{"compound": "α-cristobalite SiO2(101) with a surface F concentration of 4.9 × 10¹⁴ atoms/cm²", "system": "etch step (*O)3SiF + H2O(g) → (*O)2SiF(OH) + *OH (H2O breaking the Si-O back bond), 1.63 nm² cell", "method": "transition-state theory on r2SCAN+rVV10", "remark": "this method missed its lab check on barriers", "log10 of the elementary-step rate per free surface site in s⁻¹ from the gas at p = 1 Torr and T = 25 °C": -12.5, "log10 of the elementary-step rate per free surface site in s⁻¹ from the gas at p = 1 Torr and T = 250 °C": -6.2, "log10 of the elementary-step rate per free surface site in s⁻¹ from the gas at p = 1 Torr and T = 600 °C": -2.7, "log10 of the forward rate constant (s⁻¹) at 25 °C, starting from the adsorbed reactant": -8.2, "log10 of the forward rate constant (s⁻¹) at 250 °C, starting from the adsorbed reactant": 0.1, "log10 of the forward rate constant (s⁻¹) at 600 °C, starting from the adsorbed reactant": 4.5}
{"compound": "Cl-covered Si(001)-2×1", "system": "reaction GeH4(g) + Cl* → GeH3* + HCl(g) (exchange with a surface group; the two bonds swap partners) at a surface Ge atom next to Ge, 2.36 nm² cell", "method": "transition-state theory on RPBE//r2SCAN+rVV10", "remark": "not checked against measurements", "common logarithm of the barrier-crossing frequency per free site, in s⁻¹, from the gas at 1 Torr and 400 °C": -14.1, "common logarithm of the barrier-crossing frequency per free site, in s⁻¹, from the gas at 1 Torr and 600 °C": -10.1, "common logarithm of the barrier-crossing frequency per free site, in s⁻¹, from the gas at 1 Torr and 800 °C": -7.6, "common logarithm of the barrier-crossing frequency per free site, in s⁻¹, from the gas at 1 Torr and 1000 °C": -5.8}
{"compound": "Cl/Si(111)", "system": "reaction GeH4(g) + Cl* → H* + GeH3Cl(g) (exchange with a surface group; the two bonds swap partners) at a surface Si atom, 1.15 nm² cell", "method": "transition-state theory on rev-vdW-DF2//r2SCAN+rVV10", "remark": "not checked against measurements", "common logarithm of the barrier-crossing frequency per free site, in s⁻¹, from the gas at 1 Torr and 400 °C": -12.3, "common logarithm of the barrier-crossing frequency per free site, in s⁻¹, from the gas at 1 Torr and 600 °C": -8.9, "common logarithm of the barrier-crossing frequency per free site, in s⁻¹, from the gas at 1 Torr and 800 °C": -6.7, "common logarithm of the barrier-crossing frequency per free site, in s⁻¹, from the gas at 1 Torr and 1000 °C": -5.2}